DFT results

TASK run on a Mo vacancy near the interface of amorphous SiO2 on monolayer MoS2, 3.1 Å into the monolayer MoS2 from interface 1, at a site bonded to 6 S (remark: one site in one model; shallow levels aren't counted; includes a wider rearrangement of the stack; the carrier is trapped on other atoms nearby; a broken-symmetry spin state) finished: ground-state charge for an electron chemical potential at the VBM of monolayer MoS₂ = 0.00 e, net charge of the most stable defect state when the Fermi level is aligned with the CBM of the MoS₂ monolayer = -2 e
HSE06+D3(BJ) run on O interstitial near the amorphous HfO₂/monolayer MoS₂ interface, 0.1 Å into the monolayer MoS2 from interface 1, bonded to 1 S at charge 0, bonded to 1 H + 1 Hf at charge -2 (remark: one site in one model; shallow levels aren't counted; the defect moves or rebonds away from this site) finished: ground-state charge for an electron chemical potential at the VBM of monolayer MoS₂ = 0.00 e, net charge of the most stable defect state when the Fermi level is aligned with the CBM of the MoS₂ monolayer = -2 e